1. Ni(111) with an adatom, added Ni atom (originally bonded to 3 Ni) carrying 2 Cl and 1 PMe3, 1.30 nm² cell: r2SCAN+rVV10 (remark: a state may be metastable) Bader charge of the Ni atom 0.32 e, total Bader charge of the ligands -0.86 e, outward displacement of the Ni atom 0.07 Å, length of the Ni atom's shortest bond to the surface 2.29 Å, number of the Ni atom's remaining bonds to the surface 3
2. tetragonal ordered AlSb0.5As0.5 [P-4m2], point defect Ni_Al, atomically ordered alloy: r2SCAN+rVV10 (remark: this charge state isn't settled) Bader charge of the Ni atom (defect charge +1) 0.16 e